hydroxylated monoclinic HfO2(-111) surface (2.3 terminal OH/nm², 2.3 bridging OH/nm²), surface O atom (bonded to Hf, and to Ti of the adsorbate; level with the adsorbate-free surface's top heavy atom) beside the adsorbed product of the step O-H* + O-Ti(OiPr)3* → (O)2Ti(OiPr)2* + iPrOH (earlier: Ti(OiPr)4 binds at O-H and loses OiPr as iPrOH), 0.76 nm⁻² coverage by PBEsol ΔSCF on r²SCAN+rVV10 geometries (remark: its lab check passed, but had no case like this; the product may have lower forms) => O 1s binding energy (referenced to the vacuum level of the adsorbate-free surface, calibrated to one measured line) 534.89 eV, ΔBE(O 1s) vs. the substrate peak -0.46 eV
bare amorphous Al2O3, surface O atom (bonded to 2 Al, and to Al of the adsorbate; 0.2 Å above the adsorbate-free surface's top heavy atom) beside intact adsorbed AlCl3, coverage 0.90 per nm² by r²SCAN ΔSCF on r²SCAN+rVV10 geometries (remark: its lab check passed, but had no case like this; one small patch, and a learned potential made the glass; partly dissociated, with a bond stretched by over 18%; a bond of the surface opens) => O 1s binding energy (referenced to the vacuum level of the adsorbate-free surface, calibrated to one measured line) 537.22 eV, ΔBE(O 1s) vs. the substrate peak 0.35 eV, initial-state contribution to the O 1s core-level shift relative to the substrate peak 0.23 eV, final-state term of ΔE_B(O 1s) relative to the substrate peak 0.12 eV
OH-terminated α-cristobalite SiO2(101) bearing 4.9 single Si–OH groups per square nanometer, O atom (in C3H9O4Si; bonded to C and Si; accepting an H bond from O) of the adsorbed product of the step O-SiHMe(OEt)* + O3 → O-SiH(OEt)(OOOMe)* (earlier: SiHMe(OEt)2 binds at O-H and loses OEt as EtOH), 0.61 nm⁻² coverage by r²SCAN ΔSCF on r²SCAN+rVV10 geometries (remark: its lab check passed, but had no case like this; the product may have lower forms) => O 1s binding energy (referenced to the vacuum level of the adsorbate-free surface, calibrated to one measured line) 538.15 eV, ΔBE(O 1s) vs. the substrate peak 0.17 eV, initial-state contribution to the O 1s core-level shift relative to the substrate peak 0.28 eV, final-state term of ΔE_B(O 1s) relative to the substrate peak -0.11 eV